{"formula": "fluorinated (0001)-oriented alpha-phase Al2O3, fluorine areal density 15.3×10¹⁴ cm⁻²", "case": "ligand transfer F* + SiH2Cl2 → Cl* + SiH2FCl, which hands Cl to a top Al atom (originally bonded to 3 O and 3 F), 1.37 nm² cell", "xc": "r2SCAN+rVV10", "r(Cl-Al) at the TS, bond formed [Å]": 2.28, "r(Si-F) at the TS, bond formed [Å]": 1.84, "r(Si-Cl) at the TS, bond broken [Å]": 2.59, "F-Al interatomic distance at the saddle point, shorter of two bonds the reaction breaks [Å]": 1.86, "F-Al interatomic distance at the saddle point, longer of two bonds the reaction breaks [Å]": 2.47, "minimum possible magnitude of the TS imaginary frequency [cm^-1]": 132}